Simulation summary

When NdSc(BH$_4$)$_6$ [Fm$\bar{3}$] is calculated with r2SCANh (remark: 4f levels left out), the theoretical E$_{gap}$ is 5.17 eV.